Pd6Si2Ge (P-6) by LDA (VWN) (remark: doubtful: it includes the strain energy of another functional's geometry) -> enthalpy of mixing ΔH_mix from the P-62m end members Pd2Si and Pd2Ge -13.37 meV/atom